| Crystal | Functional | min. d(Ru-C) to the dissociating ligand, reactant structure [Å] | Largest Ru-C separation between the centre and the leaving ligand in the reactant [Å] | Total WMBO to the leaving ligand | q_Bader(leaving ligand) in the reactant [e] | Electronic dissociation energy to unrelaxed fragments [kJ/mol] |
|---|---|---|---|---|---|---|
| gas-phase reaction Ru(allyl)2(CO)2 → Ru(allyl)(CO)2 + allyl | PBE0-D3(BJ) | 2.170 | 2.265 | 1.10 | -0.20 | 360 |
| the gas-phase reaction RuCpEt(CO)2 → RuEt(CO)2 + Cp | PBE0-D3(BJ) | 2.265 | 2.274 | 1.09 | -0.22 | 498 |
| gas-phase reaction RuCpCl(CO)2 → RuCl(CO)2 + Cp | PBE0-D3(BJ) | 2.208 | 2.262 | 1.33 | -0.09 | 488 |